When the reaction TiCpCl3* + SiH3* → TiCpCl2* + SiH3Cl* on Si-terminated TiSi(210) (axes b < c < a) is calculated with harmonic transition-state theory on r2SCAN+rVV10//rev-vdW-DF2 (remark: the same calculation in rev-vdW-DF2 missed its lab check on barriers), the log10 of the forward rate coefficient in s⁻¹ per surface site at 200 °C, for unit coverages of the reactants is 9.7, the log10 of the forward rate coefficient in s⁻¹ per surface site at 300 °C, for unit coverages of the reactants is 10.1, the log10 of the forward rate coefficient in s⁻¹ per surface site at 400 °C, for unit coverages of the reactants is 10.5 and the log10 of the reverse rate constant in s⁻¹ at 300 °C, per site at unit coverages is 8.0.
We ran HSE06 ΔSCF on r2SCAN geometries on nitrogen replacing oxygen in α-quartz silica (charge -1, atom: Si with 1 N at 1.62 Å and 3 O at 1.65 to 1.66 Å, 1.6 Å from the defect) (remark: such values missed their lab check; the frozen core may make Si's shifts 10 to 20% too large) and found that its Si 2p BE shift vs. pristine crystal is -2.47 eV.
When a fluorine interstitial adjacent to a fluorine interstitial in wurtzite gallium nitride (charge -1, spin 1/2, about Cs symmetry, nucleus: N with 4 Ga at 1.92 to 1.97 Å, 2.69 Å from the atom with the most spin, mean of 2 alike) is calculated with DFT-HSE06, the ¹⁴N isotropic hyperfine coupling constant is 9.53 MHz, the dipolar hyperfine coupling T of ¹⁴N (A∥ = A_iso + 2T) is 2.79 MHz, the ¹⁴N nuclear quadrupole coupling constant is -0.58 MHz, the asymmetry parameter of the electric-field-gradient (EFG) tensor is 0.38, the N↑ − N↓ in the atom's Voronoi cell is 0.048 electrons and the atomic s spin population ρs (PAW sphere) is 0.004 electrons.
We ran r2SCAN+rVV10 on a ferroelectric o-phase (Pca21) Hf0.5Zr0.5O2 (001) layer between two grounded Ir (110) contacts (8 cation planes thick, ordered alloy, fcc Ir strained to fit the film, abrupt single-domain model, polarization counted from cubic fluorite, at the interface that the polarization points away from) (remark: not checked against measurements) and found that its vertical distance between the outermost film cations and the electrode's surface plane is 2.86 angstrom, its interface-plane rumpling on the electrode side is 0.22 angstrom, its net charge of the nearer electrode half by Bader partitioning, normalised to interface area is 1.24 e/nm², its mean Bader charge q_Bader of the film's outermost O is -1.13 e and its furthest extent of the film's oxygen beyond its last cation layer towards the electrode is 1.46 angstrom.
When Mo interstitial in amorphous SiOCN with an H content of 11% (energetically preferred site of each cell, arithmetic mean over cells) is calculated with r2SCAN+rVV10 on r2SCAN geometries (remark: not checked against measurements; the glass is a bond-switching model), the (2+/1+) CTL above the VBM is 1.02 eV and the (1+/0) CTL above the VBM is 2.07 eV.
When a Si atom (in C4H13N2Si; bonded to H and 2 N, and to Si of the surface) of reacted SiH(NMe2)3 (split into C4H13N2Si (on Si) and C2H6N (on Si)) on clean Si(100)-p(2×2) with buckled dimers (adsorbate coverage of 0.85 per nm²) is calculated with r2SCAN on r2SCAN+rVV10 geometries (remark: other products may be lower), the Si Bader charge (ground state) is 1.85 e, the final-state partial charge on Si from Bader analysis, including the charge of the core hole is 1.35 e and the core-hole-induced increase in the adsorbate's Bader electron count (overestimates CT) is 0.63.
We ran transition-state theory on HSE06-D3(BJ)//r2SCAN+rVV10 on RuO4 adsorbed on a full inhibitor layer of HCOOH (bound by HCOOH + NH2* → CHO2* + NH3; 4.3 per nm²), less one molecule per cell, on amorphous Si3N4 film surface with NH2 and NH site densities of 4.3 and 4.3 nm⁻², respectively (cell footprint 1.16 nm², gas pressure set to 10 Pa) (remark: not checked against measurements; one patch of a glass that a learned potential made; the slab has a lower form; with estimated vibrations) and found that its log10 of the equilibrium fractional coverage by the intact molecule at 250 °C, ignoring reactions is -6.4.
We ran HSE06 on r2SCAN geometries on a Ga atom (bonded to 4 O at 1.81 to 1.88 Å) in InGaZnO4 in the amorphous phase (non-defective cell, melt-quench realization 4) (remark: such values missed their lab check; a learned potential made the glass; the sign means little, as η is near 1) and found that its ⁷¹Ga quadrupole coupling constant (C_Q) is 16.5 MHz.
When CCC(C)CCHC(C)O(ads) on Ru(10-11) is calculated with optB88-vdW//rev-vdW-DF2 (remark: the same calculation in rev-vdW-DF2 missed its lab check), the E_form (ref. CH4(g), H2O(g), H2(g)) is 9.86 eV.
When SiCl2I2(ads) → SiCl2I(ads) + I(ads) on Si-terminated RhSi(011) (MnP type, axes b < a < c) is calculated with harmonic transition-state theory on RPBE//rev-vdW-DF2 (remark: the reactant is unbound in this method, so this means little), the log10 of the forward rate constant in s⁻¹ at 200 °C is 10.3, the log10 of the forward rate constant in s⁻¹ at 300 °C is 10.7 and the log10 of the forward rate constant in s⁻¹ at 400 °C is 11.0.
We ran r2SCAN + a Boltzmann size-effect model on δ-Ni2Al3 [P-3m1] ((10-10) top surface, current along [-12-10], single crystal with fully diffuse surfaces) (remark: not checked against measurements; its bulk resistivity comes from a calculation that missed its lab check) and found that its electrical resistivity at T = 295 K for a square cross-section interconnect line with 5 nm width is 26.2 micro-ohm cm, its electrical resistivity at T = 295 K for a square cross-section interconnect line with 10 nm width is 15.5 micro-ohm cm and its electrical resistivity at T = 295 K for a square cross-section interconnect line with 20 nm width is 9.95 micro-ohm cm.
We ran HSE06 ΔSCF on r2SCAN+rVV10 geometries on a Cl atom (bonded to Ti; one of 2 alike) of intact adsorbed TiCl4 on OH-terminated m-HfO2(-111) (terminal OH: 2.3 nm⁻², bridging OH: 2.3 nm⁻²) (adsorbate coverage of 0.76 per nm²) (remark: its lab check passed, but had no case like this; a bond of the surface opens) and found that its Cl 2p3/2 core ionization energy (relative to the vacuum level of the surface with no adsorbate, calibrated using one experimental peak) is 203.74 eV.
When an O atom (bonded to 2 In and 1 Zn; 3.52 Å from the defect) at an O vacancy (charge +2; the missing O was bonded to 1 In and 3 Zn; nearest metals Zn at 2.2 Å, In at 2.3 Å, Zn at 2.5 Å, Zn at 2.5 Å and Zn at 3.4 Å) in a-In–Ga–Zn–O with cation ratio In:Ga:Zn = 3:1:2 is calculated with DFT-r2SCAN (remark: not checked against measurements; a learned potential made the glass; without the cell's charged background, about 0.2 eV higher per unit of positive charge; with the core hole its sign may differ), the ΔEB(O 1s, initial state) with respect to the pristine-film O average is 0.18 eV and the initial-state contribution to the O 1s binding energy shift, referenced to the same atom with no defect present is 0.06 eV.
When gaseous La(OH) (name: hydroxolanthanum) is calculated with PBE0-D3(BJ)//ωB97X-D3(BJ) (remark: not checked against measurements; not a one-electron transition, so may not be a spectrum's first strong band), the IP_vert is 5.33 eV.
When a carbon interstitial adjacent to a carbon interstitial in 4H-silicon carbide (4H, q = +2, Cs symmetry) is calculated with PBEsol at r2SCAN's lattice, the carbon–carbon bond distance (shortest in the defect centre) is 1.304 angstrom.
When a free pair of neutral sulfur and iron atoms (lowest electronic state found, interaction energy divided by the bare nuclear Coulomb repulsion) is calculated with scalar-relativistic r2SCAN (remark: not checked against measurements), the ratio of the interatomic potential to the unscreened nuclear Coulomb repulsion at 1.8 Å is -0.00104.
We ran PBE0-D3(BJ)//ωB97X-D3(BJ) on the gas-phase dissociation BMeF2 → BMeF + F (remark: not checked against measurements) and found that its energy required to break the bond at T = 0 K is 7.21 eV.
When an H atom (neighbours In at 1.84 Å (which has 5 O), In at 1.90 Å (5 O); nearest O at 2.52 and 2.56 Å) at interstitial H (charge -1; as H on metal; nearest metals In at 1.8 Å, In at 1.9 Å, Ga at 2.7 Å, Ga at 3.2 Å and In at 3.4 Å) in a-In–Ga–Zn–O with cation ratio In:Ga:Zn = 2:2:1 is calculated with DFT-r2SCAN (remark: such values missed their lab check, which had only other elements; a learned potential made the glass; usually not the lowest form at this charge), the C_Q(²H) is 0.063 MHz and the EFG tensor asymmetry is 0.32.
We ran PBEsol ΔSCF on r2SCAN+rVV10 geometries on a surface Ta atom (bonded to 5 N and H, and to C of the adsorbate; 0.7 Å below the adsorbate-free surface's top heavy atom) beside intact adsorbed SiMe3(NHSiMe3) on bare cubic TaN(100), distorted (coverage 0.65 per nm²) (remark: its lab check passed, but had no case like this; the thin slab distorts; the surface is metastable, as it has a lower form; the slab is probably too thin, so it may be 0.4 eV off; its calibration, in a metal, may not carry over; at best metastable, as a reacted form is lower) and found that its binding energy of the Ta 4f7/2 photoemission line (zero at the Fermi level, calibrated using one measured line) is 23.71 eV.
When the initial uptake of bis(ethylcyclopentadienyl)ruthenium after the inhibitor butanal (100 Pa; a layer with a one-molecule gap in each cell wherever it stays) on uncovered W(110) compared with a SiOCH surrogate, methylated amorphous SiO2 carrying 2.8 Si-bound CH3 and 1.4 OH per nm² (precursor supplied at 10 Pa) is calculated with transition-state theory on r2SCAN+rVV10 (no better than guessing on published processes) (remark: this method missed its lab check on sticking probabilities; first steps on ideal surfaces, not a film's selectivity; one patch of a glass that a learned potential made; the slab may have a lower form; this approach missed its lab check on selectivity; uptake on SiOCH may be too high; uptake on W(110) may be too high), the log10 of the W(110)/SiOCH uptake rate ratio at 250 °C is 18.2 and the log10 of the W(110)/SiOCH uptake rate ratio at 350 °C is 14.6.
When F transfer from adsorbed Al(CH3CH(CH2)CH3)3F to the Al-terminated Al3Ti(110) surface to leave adsorbed Al(CH3CH(CH2)CH3)3 is calculated with optB88-vdW//rev-vdW-DF2 (remark: this method puts whole depositions too far uphill), the reaction energy relative to isolated adsorbed species, without coadsorbate interactions is 0.66 eV.
We ran r2SCAN+rVV10 with PBEsol's Born charges and ε∞ on (Ga + Ta)-doped rutile TiO2 (8-f.u. cell, Ti sites substituted with 1 Ga and 1 Ta) (lowest-energy configuration found, relaxed at zero stress, space group Cm, ideal rutile axes a ≤ b, single domain, clamped, 0 K) (remark: this method missed its lab check; the cell is polar, so this may be a frozen ferroelectric's response; undoped rutile TiO2 comes out much too soft) and found that its min. principal dielectric constant (static) is 99.7, its second-largest principal static dielectric constant is 119 and its static dielectric constant εs (largest principal component) is 171.
We ran optB88-vdW//rev-vdW-DF2 on breakdown of Mo(C2H5)Br3 already adsorbed on molybdenum (110) into MoBr3* and C2H5* (remark: the same calculation in rev-vdW-DF2 missed its lab check; a lower path, on which other bonds change too, may exist; no saddle was found on the path; a reactant or product has no intact minimum; further bonds break past the saddle) and found that its ΔE_max of the proposed path vs. adsorbed reactant is 0.47 eV.
We ran ωB97M-V//PBE0-D3(BJ) on the gas-phase reaction HfEt(OMe)3 → Hf(OMe)3 + Et (remark: not checked against measurements) and found that its enthalpy of bond dissociation at 298 K is 300.8 kJ/mol, its Gibbs energy change on reaction at 298 K and 1 bar is 238 kJ/mol, its Gibbs energy change on reaction at 500 K and 1 bar is 193 kJ/mol and its Gibbs energy change on reaction at 700 K and 1 bar is 148 kJ/mol.